rev-vdW-DF2 gives NiCp2 adsorbed on bare C54-TiSi2(001) (0.64 intact molecules per nm²) (remark: may include a relaxation of the slab itself; partly dissociated, with a bond stretched by over 18%; the thin slab distorts; the surface is metastable, as it has a lower form; a bond of the surface opens) a length of the shortest adsorbate-to-surface Ni-Ti bond of 2.56 Å.